Calculated properties

monoclinic HfO2 [P21/c], C on O's site next to Ta on Hf's site, in its lowest form at each charge / DD-r2SCAN (remark: the supercell may bias an open shell's anisotropy; not checked against measurements) / strain derivative of the defect formation energy, dE_f/dε, for biaxial tension in the (001) plane, q = -2, E$_F$ at the VBM: -100 meV/% / dE_f/dε (uniaxial stress ∥ [100], tensile ε > 0, q = -2, E$_F$ = E$_{VBM}$): -137 meV/%
alpha-quartz SiO$_2$, complex formed by substitutional Al on the Si site and substitutional S on the O site, most stable geometry for each charge state / r2SCAN (remark: the supercell may bias an open shell's anisotropy; not checked against measurements) / biaxial strain coefficient of the formation energy, (001) plane, tensile strain positive, charge state q = 0: -99 meV/% / dE_f/dε for uniaxial stress ∥ [100] (ε > 0 in tension, q = 0, min. over orientations): -77 meV/% / maximum ∂E$_{form}$/∂ε over orientations, uniaxial tension along [100] with lateral relaxation, charge state 0: -5 meV/%
rocksalt MgO, complex formed by substitutional N on the O site and substitutional Sc on the Mg site, most stable geometry for each charge state / DD-r2SCAN (remark: the supercell may bias an open shell's anisotropy; not checked against measurements) / lower bound over defect orientations of the formation energy change per unit tensile biaxial strain in the (001) plane, charge +1, Fermi level at VBM: -127 meV/% / largest (most positive) strain derivative of the formation energy among defect orientations, (001) biaxial tension, charge state +1, Fermi level at the valence band maximum: -112 meV/% / strain sensitivity of the defect formation energy under [110] uniaxial tensile stress, signed minimum over orientations (q = +1, Fermi level at VBM): -88 meV/% / max ∂E$_{form}$/∂ε for [110] uniaxial stress, tension positive, maximum taken over orientations, charge state q = +1, ε$_F$ = VBM: -17 meV/%
rutile SnO$_2$ [P4$_2$/mnm], complex formed by substitutional Ta on the Sn site and the Sn vacancy, most stable geometry for each charge state / r2SCAN (remark: the supercell may bias an open shell's anisotropy; not checked against measurements) / strain derivative of the defect formation energy, dE_f/dε, for biaxial tension in the (001) plane, q = -2, E$_F$ at the VBM: -157 meV/% / strain sensitivity of the defect formation energy under [100] uniaxial tensile stress, signed minimum over orientations (q = -2, Fermi level at VBM): -43 meV/% / max ∂E$_{form}$/∂ε for [100] uniaxial stress, tension positive, maximum taken over orientations, charge state q = -2, ε$_F$ = VBM: -20 meV/%
m-ZrO$_2$, complex formed by substitutional N on the O site and substitutional Nb on the Zr site, most stable geometry for each charge state / HSE06 (remark: the pair may not be bound; the supercell may bias an open shell's anisotropy; not checked against measurements) / strain derivative of the defect formation energy, dE_f/dε, for biaxial tension in the (001) plane, q = -2, E$_F$ at the VBM: -132 meV/% / dE_f/dε (uniaxial stress ∥ [100], tensile ε > 0, q = -2, E$_F$ = E$_{VBM}$): -99 meV/%
sapphire (Al$_2$O$_3$), complex formed by substitutional Mg on the Al site and substitutional N on the O site, most stable geometry for each charge state / HSE06 (remark: the supercell may bias an open shell's anisotropy; not checked against measurements) / biaxial strain coefficient of the formation energy, (001) plane, tensile strain positive, charge state q = 0: -175 meV/% / dE_f/dε for uniaxial stress ∥ [100] (ε > 0 in tension, q = 0, min. over orientations): -78 meV/% / maximum ∂E$_{form}$/∂ε over orientations, uniaxial tension along [100] with lateral relaxation, charge state 0: -51 meV/%
ordered Hf$_{0.5}$Zr$_{0.5}$O$_2$ [Pc], complex formed by substitutional F on the O site and substitutional Sc on the Hf site, alloy with ordered site occupancies, energetically preferred defect structure taken separately for each charge / HSEsol (remark: the supercell may bias an open shell's anisotropy; not checked against measurements) / strain derivative of the defect formation energy, dE_f/dε, for biaxial tension in the (001) plane, q = -1, E$_F$ at the VBM: -29 meV/% / dE_f/dε (uniaxial stress ∥ [100], tensile ε > 0, q = -1, E$_F$ = E$_{VBM}$): 30 meV/%
rhombohedral LaAlO$_3$ [R-3c], complex formed by substitutional N on the O site and the La vacancy, most stable geometry for each charge state / DD-r2SCAN (remark: rough, as the host's stress is far from linear; the supercell may bias an open shell's anisotropy; not checked against measurements) / strain derivative of the defect formation energy, dE_f/dε, for biaxial tension in the (001) plane, q = -3, E$_F$ at the VBM: -1 meV/% / strain sensitivity of the defect formation energy under [100] uniaxial tensile stress, signed minimum over orientations (q = -3, Fermi level at VBM): -41 meV/% / max ∂E$_{form}$/∂ε for [100] uniaxial stress, tension positive, maximum taken over orientations, charge state q = -3, ε$_F$ = VBM: 20 meV/%